Simulation summary

Task: estimate the LAK on r²SCAN geometries result for an In atom (bonded to 6 O; 3.41 Å from the defect) at an O vacancy holding one H (charge +1; as H on metal; the missing O was bonded to 1 In and 3 Ga; nearest metals Ga at 2.0 Å, Ga at 2.3 Å, Ga at 2.4 Å, In at 2.5 Å and Ga at 3.7 Å) in am-InGaZnO4 (remark: such values missed their lab check, which had only other elements; a learned potential made the glass; the sign means little, as η is near 1).
Answer: quadrupole coupling constant C_Q of ¹¹⁵In 173 MHz